- bare InP(110), reaction MoO2Cl2 → MoO2Cl* + Cl* (dissociative adsorption), 1.47 nm² cell: r²SCAN+rVV10 q<sub>Bader</sub> of the reacting In atom at the TS 1.08 e, q<sub>Bader</sub> of the reacting P atom at the TS -0.91 e, q<sub>Bader</sub> of the reacting Mo atom at the TS 2.25 e, q<sub>Bader</sub> of the reacting Cl atom at the TS -0.64 e
- non-crystalline In–Ga–Zn oxide with [In]:[Ga]:[Zn] = 1:2:1, O atom (bonded to 1 In, 1 Ga and 1 Zn; to 1 In, 1 Ga and 2 Zn without the defect; 2.80 Å from the defect) at interstitial H (charge -1; as H on metal; nearest metals Zn at 1.6 Å, In at 1.9 Å, Ga at 2.8 Å, In at 2.9 Å and In at 2.9 Å): r²SCAN (remark: such values missed their lab check; a learned potential made the glass; usually not the lowest form at this charge) ¹⁷O C_Q 3.06 MHz, η (EFG) 0.48
- amorphous InGaZnO<sub>4</sub>, Ga atom (bonded to 4 O at 1.80 to 1.89 Å) (the higher in coupling of 2 such), defect-free, quenched sample 7: r²SCAN with semicore states (remark: such values missed their lab check; a learned potential made the glass; the sign means little, as η is near 1) C_Q (e²qQ/h) of ⁷¹Ga 13.7 MHz
- amorphous oxide of Ga and Zn in the atomic ratio 2:1, O atom (bonded to 2 Ga and 1 Zn at 1.84 to 1.93 Å), defect-free, quenched sample 1: r²SCAN (remark: such values missed their lab check; a learned potential made the glass) ¹⁷O C_Q 5.40 MHz, η (EFG) 0.24